{"compound": "V_O near the a-Al2O3/a-InGa3Zn2O8 interface", "system": "interface 1, depth 1.9 Å into a-Al2O3, CN(Al) = 2, CN(Ga) = 1", "method": "HSE06", "remark": "one site in one model; one charge is only metastable; this method missed its lab check", "defect level (+1/0) above E_V of a-InGa3Zn2O8 [eV]": 3.00, "(+1/0) charge transition level below the CBM of amorphous InGa3Zn2O8 [eV]": -0.14, "defect level (+1/0) above E_V of a-Al2O3 [eV]": 2.71, "(+1/0) charge transition level below the CBM of amorphous Al2O3 [eV]": 2.73}
{"compound": "V_O near the a-HfO2/a-InGa3Zn2O8 interface", "system": "0.7 Å from interface 2 in a-InGa3Zn2O8, coordinated by 1 Ga, 1 Hf and 1 Zn", "method": "HSE06", "remark": "one site in one model; one charge is only metastable; not converged with the cell's size; a lower structure may be missing; this method missed its lab check", "defect level (+2/+1) above E_V of a-InGa3Zn2O8 [eV]": 3.91, "(+2/+1) charge transition level below the CBM of amorphous InGa3Zn2O8 [eV]": -1.05, "defect level (+2/+1) above E_V of a-HfO2 [eV]": 3.83, "(+2/+1) charge transition level below the CBM of amorphous HfO2 [eV]": 1.73}